First-principles data

1. Hf4Pt3NiGe4 (R3m): PBEsol ΔH_f -0.93 eV/atom
2. K₂Sb₂ZrS₆ (P3̄, no. 147): PBEsol lowest optical phonon frequency at Γ (imaginary shown as negative) 63.77 1/cm